DFT results

We ran r2SCAN molecular dynamics on one impact of a neutral 25 eV Ar atom on Si(111):H (one H per top Si atom) after exchange of 5.2 H per nm² for Cl (incident along the normal, on a line that passes 1.16 Å from Cl 2.0 Å above the top and 1.16 Å from Si 0.1 Å below the top, slab at 0 K, at the moment of the greatest force on the projectile) (remark: one trajectory, not a mean) and found that its force on the incident particle is 21.8 eV/Å, its internuclear distance between the projectile and the closest Cl atom is 1.80 Å, its height of the topmost host atom minus that of the projectile is -3.11 Å and its instantaneous projectile kinetic energy is 14.73 eV.

We ran r2SCAN molecular dynamics on one impact of a neutral 15 eV Ar atom on clean TiN(100) surface (incident along the normal, on a line that passes 1.08 Å from N at the top and 1.12 Å from Ti 0.2 Å below the top, slab at 0 K, at the moment of the greatest force on the projectile) (remark: one trajectory, not a mean) and found that its force on the incident particle is 21.8 eV/Å, its internuclear distance between the projectile and the closest Ti atom is 1.81 Å, its height of the topmost host atom minus that of the projectile is -1.14 Å and its instantaneous projectile kinetic energy is 2.57 eV.

When one impact of a neutral 50 eV Ar atom on Mo(110), with half a layer of O in threefold hollows (2×1) (incident along the normal, on a line that passes 0.72 Å from O 1.1 Å above the top and 0.97 Å from Mo 0.1 Å below the top, slab at 0 K, at the moment of the greatest force on the projectile) is calculated with r2SCAN molecular dynamics (remark: one trajectory, not a mean), the force on the incident particle is 66.0 eV/Å, the internuclear distance between the projectile and the closest Mo atom is 1.52 Å, the height of the topmost host atom minus that of the projectile is -1.14 Å and the instantaneous projectile kinetic energy is 4.97 eV.

We ran r2SCAN molecular dynamics on one impact of a neutral 25 eV Ar atom on GaN(0001) with θ(Cl) = 3/4 ML, 1 ML being one per top Ga (incident along the normal, on a line that passes 1.42 Å from Cl 1.8 Å above the top and 0.16 Å from Ga 0.1 Å below the top, slab at 0 K, at the moment of the greatest force on the projectile) (remark: one trajectory, not a mean) and found that its force on the incident particle is 16.0 eV/Å, its internuclear distance between the projectile and the closest Ga atom is 1.80 Å, its height of the topmost host atom minus that of the projectile is -1.19 Å and its instantaneous projectile kinetic energy is 4.78 eV.

When one impact of a neutral 25 eV Br atom on rearranged form of amorphous Si3N4 with F and NH (incident along the normal, aimed at a point 0.1 Å from the highest Si atom, on a line that passes 0.69 Å from F 0.6 Å above the top and 0.10 Å from Si 0.8 Å below the top, slab at 0 K, at the moment of the greatest force on the projectile) is calculated with r2SCAN molecular dynamics (remark: one trajectory, not a mean; a learned potential made the glass), the force on the incident particle is 17.7 eV/Å, the internuclear distance between the projectile and the closest F atom is 1.65 Å, the height of the topmost host atom minus that of the projectile is -1.84 Å and the instantaneous projectile kinetic energy is 17.16 eV.

We ran r2SCAN molecular dynamics on one impact of a neutral 35 eV Ar atom on bare non-crystalline Al₂O₃ (incident along the normal, on a line that passes 0.79 Å from O 0.6 Å below the top and 0.88 Å from Al 1.2 Å below the top, slab at 0 K, at the moment of the greatest force on the projectile) (remark: one trajectory, not a mean; a learned potential made the glass) and found that its force on the incident particle is 39.0 eV/Å, its internuclear distance between the projectile and the closest Al atom is 1.54 Å, its height of the topmost host atom minus that of the projectile is 0.00 Å and its instantaneous projectile kinetic energy is 6.39 eV.